| Crystal | Space group | Case | Functional | Remark | net spin moment [μB per atom] | lab value |
|---|---|---|---|---|---|---|
| W3Fe | Fm-3m | - | OFR2 | not the ground state | 0.5 | - |
| PdCoHf$_{4}$ | No. 123 | - | r2SCAN meta-GGA | - | 0.1 | - |
| L12 Pd$_{3}$Fe | - | ε$_{biax}$ = +4.5% in the (110) plane | GGA-PBEsol | - | 1.1 | unstrained Pd3Fe (Cu3Au type, Pm-3m): saturation moment per atom 1.1 μB (atomically ordered, low temperature) |
| AlIrPt$_{2}$Co$_{2}$ | No. 99 | fixed Co$_{2}$Pt$_{2}$NiAl cell | DFT-LDA | - | 0.5 | - |
| alpha′-FeCo | - | - | r²SCAN+rVV10 | - | 2.4 | saturation moment per atom 2.35 μB (CuZn type, 0 K, ordered state) |
| GaCoSc$_{2}$ | No. 123 | - | r2SCAN meta-GGA | - | 0.2 | - |
| FeMnSe$_{2}$ | No. 115 | - | HSE06 hybrid DFT | - | 1.8 | - |
| D03 GaFe$_{3}$ | - | P = 4 GPa | rMS-RPBEl | - | 1.7 | - |
| ZnMn$_{3}$S$_{2}$Te$_{2}$ | No. 6 | +2.4% [001]/[010] shear strain | r²SCAN+rVV10 | - | 0.0 | - |
| EuIrCuZn | R3m | - | PBEsol+SOC | - | 1.7 | - |
| Ir$_{3}$Fe | No. 123 | ε$_{biax}$ = +2.25% in the (001) plane | vdW-DF-C09 | - | 0.0 | - |
| ZnFeZr$_{2}$ | No. 123 | - | WC | - | 0.1 | - |
| Co$_{3}$IrTa$_{2}$ | No. 166 | - | GGA-PBEsol | - | 0.2 | - |
| InZnAgMn | No. 99 | -1.5% strain applied along the [110] axis | r2SCAN meta-GGA | - | 0.9 | - |
| Mn$_{2}$BaNAs | No. 107 | - | v2-sregTM | - | 0.6 | - |
| NiMg$_{2}$O$_{3}$ | No. 71 | -1.5% strain applied along the [100] axis | PBEsol+U | - | 0.0 | - |